Computed values

* Mg4N4Zr (No. 2), nitrogen vacancy, on the 2i (0.02, 0.32, 0.88) site: DD-RSH-CAM (remark: further charges may be stable) transition level above valence band (+3/+2) 1.49 eV, transition level below conduction band (+3/+2) 1.37 eV, transition level above valence band (+2/+1) 1.54 eV, transition level below conduction band (+2/+1) 1.32 eV, transition level above valence band (+1/0) 2.83 eV, transition level below conduction band (+1/0) 0.03 eV
* (1 1 0) La2Mo3O12 surface (No. 15), O termination above a half layer of O, MoO, a half layer of O and O: DFT (r2SCAN) surface energy 0.46 J/m²